Simulation summary

At the rev-vdW-DF2 level, SF4 adsorbed on Ir(111)-(2×2)-O with 0.25 ML O in fcc hollows (coverage 0.98 per nm², reacted: split into SOF2 (with O from the surface, on Ir) and 2 × F (on Ir), 2 S-F bonds opened) (remark: not checked against measurements; other products may be lower) shows a reactive adsorption energy from the gas (negative if exothermic) of -1.66 eV. At the rev-vdW-DF2 level, SiBr4 adsorbate on a clean CoSi2(111) substrate ending in a Si/Co/Si trilayer (coverage 0.91 per nm², reacted: split into SiBr2 (on Co and Si) and 2 × Br (on Co and Si), 2 Br-Si bonds opened) (remark: not checked against measurements; other products may be lower) shows a reactive adsorption energy from the gas (negative if exothermic) of -1.90 eV.